Computed values

[r2SCAN meta-GGA] Mo diffusion along the symmetric tilt grain boundary of hcp Ru with boundary plane (11-24) and tilt axis [1-100] (remark: this method missed its lab check): activation energy including any defect formation (along [1-100]) = 3.03 eV, activation energy including any defect formation (along [22-4-3]) = 2.93 eV, activation energy in the easiest direction minus the bulk's = -2.33 eV, activation energy in the easiest direction minus the bulk's, plus the segregation energy = -2.48 eV